Calculated properties

HSE predicts that Ga₂AlBP₄ (I4̄2m) has a calculated band gap of 1.81 eV. B3LYP predicts that AlB₂N₃ (Cmc2₁) (+3% biaxial strain in the (001) plane) has a calculated band gap of 6.09 eV. GW (G0W0@r2SCAN) predicts that Cs₂TlPO₄ (Imm2) has a calculated band gap of 5.55 eV. r2SCAN+D3(BJ)-ATM gives CaS3 (Aea2) (-2.25% biaxial strain in the (001) plane, other dimensions held) a calculated band gap of 1.10 eV. r²SCAN predicts that Ti₂AuH₂ (I4/mmm) has a calculated band gap of 0.00 eV. r²SCAN predicts that BiSb₃Se₄Te₂ (Cm) has a calculated band gap of 0.50 eV. HSE gives In₂Al₂PSb₃ (Pmm2) a calculated band gap of 1.02 eV. N12 predicts that Mg₄CuAl (I422) has a calculated band gap of 0.00 eV. Measurements on In2Ge2O7 (C2/m) find a band gap of 4.43 eV. PBE0 predicts that cubic In₂Ge₂O₇ has a calculated band gap of 3.88 eV. HSE predicts that V₂Pd₈NiRu (C2/m) (+1.6% uniaxial strain along [010]) has a calculated band gap of 0.00 eV. r2SCAN0 gives MgAgCl3 (R-3) (+1.5% biaxial strain in the (0001) plane) a calculated band gap of 5.63 eV. r²SCAN predicts that LaAu2ZnGe (I-4m2) has a calculated band gap of 0.00 eV.